DFT results

formula & space group & theory & remark & energy of mixing from K2HgCl4 and K2HgBr4 in the C2/m structure [meV/atom] \\
\hline
K$_{2}$HgBrCl$_{3}$ & Cm & GGA-PBEsol & doubtful: the cell and its end members may not have kept one structure & 0.883 \\